First-principles data

At the rev-vdW-DF2//r2SCAN+rVV10 level, the etch step *GaF2 + F2(g) → *GaF2-F + F (on 1 P), where F is shared with Ga (F2 splitting its F-F bond; once the site has reacted with 2 F2) on bare (110)-oriented GaP substrate (1.25 nm² cell) (remark: not checked against measurements; a surface atom is also pulled from its site) shows a reaction energy from separated reactants to product of -5.88 eV.

At the r2SCAN+rVV10 level, the reaction Hf-O + H2 → Hf-H + H-O of one molecule with one Hf-O bond in HfAl2O5 in non-crystalline form (at one 2.11 Å bond picked as typical, with the attacked Hf bonded to 8 O, and the leaving O to 2 Al and 1 Hf at angles of 106° and 113° to the bond) (remark: this method missed its lab check on reaction energies; a learned potential made the glass; other bonds change too; the search is unsure in glasses with a metal; the attacked bond doesn't fully break) shows an energy change on reaction, starting from the free gas and the gas-free glass (negative when favoured) of 1.94 eV.

According to r2SCAN+rVV10//rev-vdW-DF2, the reaction MoH2Cp2* + O* → MoH2(cyclo[CCHCHCHCH])(Cp)* + OH* on Mo(110) (remark: this method puts whole depositions too far uphill; an adsorbate's ring lies on the surface, and has nearly left its metal) has a ΔE_rxn (species adsorbed separately) of 0.32 eV.

According to ωB97M-V//r2SCAN+rVV10, the etch step (*Si)2SiBr2 + HBr(g) → (*Si)SiBr3 + *SiH (HBr breaking the Si-Si back bond; once the site has reacted with 1 Br2) on Si(100)-(2×1):Br with one Br on each dimer atom (1.18 nm² cell) (remark: not checked against measurements; includes the strain of a crowded layer; one ligand starts as a bridge to another atom; other bonds change too) has a reaction energy from the separated reactants to the product of 0.16 eV and a ΔE (separated reactants → product, best site) of -0.70 eV.

At the r2SCAN+rVV10//rev-vdW-DF2 level, HI(ads) → H(ads) + I(ads) over Ir(111) at 7.8 nm⁻² CO precoverage (1.03 nm² cell) (remark: not checked against measurements; the layer rearranges into a higher form than its reference, and a lower one may exist; an adsorbed state may be short-lived) shows a ΔE_rxn (species adsorbed separately) of -1.85 eV.

At the RPBE//rev-vdW-DF2 level, CH3CCH(ads) → CH2CCH(ads) + H(ads) on tetragonal MoSi2(110) (Mo/Si termination) (remark: not checked against measurements) shows a ΔE_rxn (species adsorbed separately) of 0.74 eV.

According to RPBE//rev-vdW-DF2, the reaction Me-amd* + CH3OH* → HMe-amd* + CH3O* on Co(0001) (HMe-amd: N,N'-dimethylacetamidine, Me-amd: N,N'-dimethylacetamidinate) (remark: not checked against measurements) has a ΔE_rxn (species adsorbed separately) of 0.02 eV.

At the rev-vdW-DF2//r2SCAN+rVV10 level, the etch step XeF2(g) → 2 F (each on 1 Ta) + Xe (near the surface, with no covalent bond to it) (XeF2 breaking its Xe-F bond) on bare cubic TaN(100), distorted (1.54 nm² cell) (remark: not checked against measurements; its electronic state is in doubt; the ideal slab's distortion is peculiar to this cell) shows a reaction energy from the separated reactants to the product of -7.90 eV.